At the HSE06 level, W on Hf's site next to interstitial H in monoclinic HfO2 (P21/c) (charge -1, spin 1, about C1 symmetry, nucleus: Hf with 7 O at 2.03 to 2.27 Å, 3.3 Å from the atom with the most spin) (remark: hardly checked against measurements for such a metal; the isotropic part lacks core polarization) shows a ¹⁷⁷Hf principal hyperfine coupling constant (smallest in magnitude) of 11.7 MHz, an intermediate-magnitude principal value of the ¹⁷⁷Hf hyperfine tensor of 12.2 MHz and a principal component of A(¹⁷⁷Hf) with the largest absolute value of 13.0 MHz.